Simulation summary

When a Cl atom (bonded to W; one of 3 alike) of intact adsorbed WCl5 on α-cristobalite SiO₂(101) with 4.9 Q³ silanols/nm² (coverage 0.61 × 10¹⁴ cm⁻²) is calculated with r2SCAN on r2SCAN+rVV10 geometries (remark: less sure, as electrons probably drifted into a level that the hole pulls down), the Bader charge on core-ionised Cl, counting the hole's positive charge is 0.08 e and the adsorbate Bader electron gain in the core-hole state (overstates charge transfer) is 0.09.

When a Cl atom (bonded to Si, and to Hf of the surface; accepting an H bond from O) of intact adsorbed SiMe3Cl on hydroxylated (1̄11) surface of monoclinic HfO₂ (2.3 terminal OH/nm², 2.3 bridging OH/nm², 2.3 H₂O/nm²) (coverage 0.76 × 10¹⁴ cm⁻²) is calculated with r2SCAN on r2SCAN+rVV10 geometries, the atoms-in-molecules (AIM) charge on Cl in the ground state is -0.78 e, the Bader charge on core-ionised Cl, counting the hole's positive charge is -0.03 e and the adsorbate Bader electron gain in the core-hole state (overstates charge transfer) is 0.10.

When a Cl atom (in BCl2; bonded to B) of the adsorbed product of the step BCl3 → BCl2* + Cl* on bare (111)-oriented copper surface (coverage 1.14 × 10¹⁴ cm⁻²) is calculated with r2SCAN on r2SCAN+rVV10 geometries (remark: the product may have lower forms), the atoms-in-molecules (AIM) charge on Cl in the ground state is -0.66 e, the Bader charge on core-ionised Cl, counting the hole's positive charge is -0.07 e and the adsorbate Bader electron gain in the core-hole state (overstates charge transfer) is 0.68.

We ran r2SCAN on r2SCAN+rVV10 geometries on a Cl atom (bonded to Si; one of 5 alike) of intact adsorbed Si2Cl6 on β-Si₃N₄ (0001) facet functionalized with OH at 6.0/nm² and NH at 6.0/nm² (coverage 0.67 × 10¹⁴ cm⁻²) (remark: the surface is metastable, as it has a lower form; partly dissociated, with a bond stretched by over 18%; a bond of the surface opens) and found that its atoms-in-molecules (AIM) charge on Cl in the ground state is -0.73 e, its Bader charge on core-ionised Cl, counting the hole's positive charge is 0.02 e, its adsorbate Bader electron gain in the core-hole state (overstates charge transfer) is 0.08 and its max–min spread in initial-state Cl 2p3/2 chemical shifts among like atoms is 0.52 eV.

We ran r2SCAN on r2SCAN+rVV10 geometries on a Cl atom (in Cl2Zr; bonded to Zr; one of 2 alike) of the adsorbed product of the step O-H* + O-ZrCl3* → (O)2ZrCl2* + HCl (earlier: ZrCl4 binds at O-H and loses Cl as HCl) on hydroxylated α-Al₂O₃(0001) (15.3 bridging OH/nm²) (coverage 0.73 × 10¹⁴ cm⁻²) (remark: the product may have lower forms) and found that its atoms-in-molecules (AIM) charge on Cl in the ground state is -0.72 e, its Bader charge on core-ionised Cl, counting the hole's positive charge is 0.05 e, its adsorbate Bader electron gain in the core-hole state (overstates charge transfer) is 0.24 and its max–min spread in initial-state Cl 2p3/2 chemical shifts among like atoms is 0.23 eV.

We ran r2SCAN on r2SCAN+rVV10 geometries on a Cl atom (bonded to Al; one of 3 alike) of intact adsorbed AlCl3 on dimerized (100) face of Si₀.₅Ge₀.₅, each dimer carrying OH on its silicon atom and H on its germanium atom, with the OH groups zigzagging from side to side along the row (coverage 0.82 × 10¹⁴ cm⁻²) (remark: one random arrangement of the alloy) and found that its atoms-in-molecules (AIM) charge on Cl in the ground state is -0.81 e, its Bader charge on core-ionised Cl, counting the hole's positive charge is 0.01 e, its adsorbate Bader electron gain in the core-hole state (overstates charge transfer) is 0.10 and its max–min spread in initial-state Cl 2p3/2 chemical shifts among like atoms is 0.34 eV.

We ran r2SCAN on r2SCAN+rVV10 geometries on a Cl atom (bonded to H, and to Al of the surface; donating an H bond to F) of intact adsorbed HCl on AlN(0001) with a 3:4 ratio of adsorbed F to top-layer Al (coverage 1.00 × 10¹⁴ cm⁻²) (remark: the slab has an unscreened polarization field; at best metastable, as a reacted form is lower; a bond of the surface opens) and found that its atoms-in-molecules (AIM) charge on Cl in the ground state is -0.55 e, its Bader charge on core-ionised Cl, counting the hole's positive charge is 0.12 e and its adsorbate Bader electron gain in the core-hole state (overstates charge transfer) is 0.22.